With PBE+D3(BJ), we obtain for diantimony pentoxide in Cmcm a mass per unit volume of 5.482 g/cm^3, a mean nearest-neighbour (NN) spacing of 1.990 Å, a lattice constant a of 3.976 Å, a lattice parameter b of 10.15 Å, a c-axis lattice parameter of 9.716 Å and an average Sb-site bond length (5 nearest neighbors) of 2.010 Å. In the lab, Sb2O5 (C2/c) shows a density of 6.7 g/cm³.